Calculated properties

* GaAlSc2O6 (R3, No. 146): DFT (PBE) enthalpy of mixing ΔH_mix from the R3c end members ScAlO3 and ScGaO3 4.611 meV/atom